DFT results

We ran DFT-r2SCAN on NiRhAl2 (P4/mmm) and found that its formation energy is -0.90 eV per atom. We ran r2SCAN+U+rVV10 on KFeH4P4O14 (P-1) and found that its formation energy is -2.07 eV per atom. We ran DFT-r2SCAN on tetragonal TmMn$_{4}$Si$_{2}$ (P4$_{2}$/mnm) and found that its formation energy is -0.48 eV per atom. We ran DFT-r2SCAN on orthorhombic MgAu$_{2}$In$_{2}$ (Pmmn) and found that its formation energy is -0.41 eV per atom. When orthorhombic Ba$_{2}$Mn$_{2}$O$_{5}$ (Imma) is calculated with DFT-r2SCAN, the formation energy is -2.50 eV per atom. We ran r2SCAN+rVV10 on kieserite (MgSO$_{4}$·H$_{2}$O) and found that its formation energy is -1.84 eV per atom. As measured, it has a formation enthalpy of -380.4 kcal/mol for MgSO4(H2O) (298 K). When HgCd4S5 (R3m) is calculated with DFT-r2SCAN, the formation energy is -0.69 eV per atom. When BaLa4Ag5 (P4/mmm) is calculated with DFT-r2SCAN, the formation energy is -0.25 eV per atom.